First-principles data

With HSE06, we obtain for Mn6Te5S in R3 (+0.8% strain applied along the [11-20] axis) a magnetic moment of 0.0 μB/atom.

With BEEF-vdW, we obtain for Be3Hg2Zn3S8 in P3m1 (remark: doubtful: it includes the strain energy of another functional's geometry) a formation energy of -0.6 eV/atom.

Calculations on BaCaNH in P6_3mc (+1.2% strain applied along the [0001] axis) with HSE06 yield a theoretical smallest direct gap of 2.766 eV, a hole mass (harmonic mean over directions) of 1.728 m_e, an energy relative to the unstrained cell of 0.601 meV/atom and a uniaxial stress, positive in tension of 0.833 GPa.

Calculations on Ba2Mg4GaSn3 in P-4m2 (+1% strain applied along the [001] axis) with r²SCAN yield a mean transverse strain of -0.310 %.